At the PBEsol on r2SCAN geometries level, Ir on N's site in WN [Pm-3m] (remark: not checked against measurements) shows a dissolution energy of Ir with bulk Ir and N2 as reference states of 4.34 eV.
At the ωB97X-D3(BJ) level, the gas-phase protolysis Co(tmeda)Cl2 + (CH3)3CNH2 → Co((CH3)3CNH)(tmeda)Cl + HCl (tmeda: tetramethylethylenediamine) shows a length of the first reactant's cobalt–chlorine bond undergoing reaction of 2.21 angstrom, a Co-Cl Mayer BO (reacting bond, reactant 1) of 0.85, a Hirshfeld charge of Co in the first reactant of 0.26 e, a reacting H-N bond distance in reactant 2 of 1.02 angstrom and a MBO of the reacting H–N bond in reactant 2 of 0.99.
According to r2SCAN+rVV10, the band of the bend of CH bonded to two C and Mo (mixed with the C-C stretch of CH bonded to two C and Mo; the higher in wavenumber of 2 such; one mode per cell) at the reacting site after the step RuCp2 → Ru(C5H5)* + C5H5* on bare Mo(110) (1.1 nm² cell) (remark: the product may have lower forms) has a share of the assigned vibration in the band of 50 %.
According to r2SCAN+rVV10, the reaction Cu* + Br* + 2 NH3(g) → Cu vacancy + CuBr(NH3)2(g) at a top Cu atom (originally bonded to 3 Br) on CuBr(110) (1.78 nm² cell) (remark: not checked against measurements; the whole slab distorted, so it may not be the real surface) has an overall reaction energy per atom removed of 0.53 eV.
According to r2SCAN on HSE06 geometries, interstitial Pt in 4H-SiC [P63mc] (4H polytype, charge +1, spin 1/2, about C1 symmetry, nucleus: Si with 3 C at 1.79 to 2.03 Å and 1 Pt at 2.14 Å, 2.95 Å from the atom with the most spin) has a local spin population from Voronoi analysis of 0.012 electrons.
At the r2SCAN ΔSCF on r2SCAN+rVV10 geometries level, a C atom (in C2H6AlO; bonded to 2 H, C and Al) of the adsorbed product of the step O-AlEt2* + H2O → O-AlEt(OH)* + C2H6 (earlier: AlEt3 monomer binds at O-H and loses Et as C2H6) on hydroxylated hexagonal La2O3(0001) (10.0 OH/nm²) (0.83 nm⁻² coverage) (remark: not checked against measurements; one of several forms of this termination; the surface is metastable, as it has a lower form; the product may have lower forms; a little less sure, as it converged slowly) shows a binding-energy shift ΔE_B of the C 1s level relative to C with 2 H, C and Al as neighbors in gaseous Et3Al of -1.52 eV and a final-state (screening) contribution to the C 1s core-level shift relative to C bonded to 2 H, C and Al in gaseous AlEt3 of -0.82 eV.
According to G0W0 from r2SCAN + r2SCAN relaxation energies, copper at the aluminum position in YAG (Y3Al5O12) [Ia-3d] (Wyckoff 16a site, 6-fold coordinated by O, mean neighbour distance 1.92 Å) (remark: less sure for a partly filled d or f shell; the host's gap may be too narrow; a doubtful quasiparticle; not converged with the cell's size; not checked against measurements) has a transition level ε(2-/-) measured from the VBM of 6.57 eV.
At the transition-state theory on r2SCAN+rVV10 with PBEsol's prefactor level, a single Mo adatom at a B step (with a triangular microfacet) of Pd(111) (remark: this method missed its lab check on barriers; the adatom is metastable, as it's lower once it enters or rearranges the surface; functionals disagree on its spin; the slab's magnetism may be an artefact) shows a per-path rate constant for interlayer hopping down the step at 25 °C of 1.9 s⁻¹, a per-path rate constant for interlayer hopping down the step at 100 °C of 600 s⁻¹, a per-path rate constant for interlayer hopping down the step at 250 °C of 440000 s⁻¹ and a per-path rate constant for interlayer hopping down the step at 400 °C of 1.7e+07 s⁻¹.
At the optB88-vdW//rev-vdW-DF2 level, the MoCl adsorbate on the silicon-terminated (110) face of Mo3Si already covered by 5.9 additional silicon atoms per square nanometer (slab cell with a surface area of 1.35 nm²) (remark: the same calculation in rev-vdW-DF2 missed its lab check on clean surfaces) shows a formation energy E_f with respect to solid molybdenum and gaseous HCl and H2 of -0.62 eV and a ΔΔE_ads vs. clean surface (positive = weaker binding) of 0.23 eV.
According to r2SCAN, an In atom (bonded to 5 O; to 6 O without the defect; 2.38 Å from the defect) at an O vacancy (charge 0; the missing O was bonded to 3 In and 2 Zn; nearest metals Zn at 1.6 Å, In at 1.9 Å, In at 2.4 Å, Zn at 2.4 Å and In at 2.7 Å) in amorphous oxide of In and Zn in the atomic ratio 1:2 (remark: such values missed their lab check, which had only other elements; a learned potential made the glass; includes a lasting rearrangement of the glass; the sign means little, as η is near 1) has a C_Q(¹¹⁵In) of 225 MHz and an EFG asymmetry parameter η of 0.91.
According to PBE0-D3(BJ)/SMD//B3LYP-D4, the aqueous-phase hydrolysis of the Ge-O linkage by water in the GeH2(SiH3)-OH cluster representing SiGe (3 additional explicit water molecules, pure water, associative mechanism) (remark: this method missed its lab check; in ωB97M-V/SMD it lies below a neighboring minimum, so is no barrier from that side) has a Gibbs free energy of the first transition state (Ge-O bond formation and 2 H transfers) relative to the separated reactants at 25 °C of 96.3 kJ/mol and a ΔG(TS2, Ge–O cleavage + 2 H transfers) vs. separated reactants at 25 °C of 95.7 kJ/mol.
According to DD-r2SCAN, osmium at the indium position in bixbyite In2O3 (In site surrounded by 6 O atoms averaging 2.19 Å away, m_tot(q = +3) = 2 μB, m_tot(q = +2) = 3 μB, q = +2 not in its ground-state configuration) (remark: the host also self-traps holes; such values missed their lab check) has a vertical photoluminescence energy for hole capture at charge +2 of 0.25 eV and a vertical hole photoionization energy of the defect in charge state +3 of 2.46 eV.
At the PBEsol level, the band of the twist of NH2 bonded to Hf and Si (the highest in wavenumber of 3 such; one mode per cell) at the reacting site after the step N-H* + HfBr4 → N-HfBr3* + HBr on β-Si3N4(0001) covered with NH2 (6.0 nm⁻²) and NH (6.0 nm⁻²) (1.5 nm² per periodic cell) (remark: not checked against measurements; the product may have lower forms) shows an IR intensity per cell with the field normal to the surface of 3.7 km/mol.
According to r2SCAN, a Zn atom (bonded to 4 O; 2.36 Å from the defect) at interstitial H (charge +1; as a hydroxyl; nearest metals Zn at 2.4 Å, Zn at 2.5 Å, In at 2.6 Å, In at 2.9 Å and Zn at 2.9 Å) in amorphous oxide of In and Zn in the atomic ratio 1:3 (remark: such values missed their lab check; a learned potential made the glass; includes a lasting rearrangement of the glass) has a ⁶⁷Zn quadrupolar coupling constant C_Q of 25.7 MHz and an EFG asymmetry parameter η of 0.41.
According to PBEsol (partly with r2SCAN force constants) + T-matrix and Boltzmann transport, Sb on Zn's site in wurtzite ZnO [P63mc] (charge +2, 1 unpaired electron, no free-carrier scattering, averaged over directions) (remark: the same calculation in r2SCAN missed its lab check on dopants that give free carriers; the defect's scattering is probably a little low; leaves out scattering by the defect's spin or reorientation) has a lattice thermal conductivity κ_L (300 K, 1e17 defects/cm³) of 46.3 W/m·K, a phonon heat conductivity for 1 × 10¹⁸ defects per cubic centimetre at 300 K of 45.2 W/m·K, a lattice heat conductivity for 1 × 10¹⁹ defects per cubic centimeter at 300 K of 38.7 W/m·K, a lattice heat conductivity for 1 × 10²⁰ defects per cubic centimetre at 300 K of 21.6 W/m·K and a 300 K lattice thermal conductivity at a defect density of 1E21 cm-3 of 6.94 W/m·K.
According to PBE0-D3(BJ)//ωB97X-D3(BJ), the gas-phase dissociative ionization e⁻ + GaMe3(py) → GaMe2(py)⁺ + CH3 + 2 e⁻ (py: pyridine) (remark: not checked against measurements) has a thermochemical threshold at 0 K of 7.71 eV.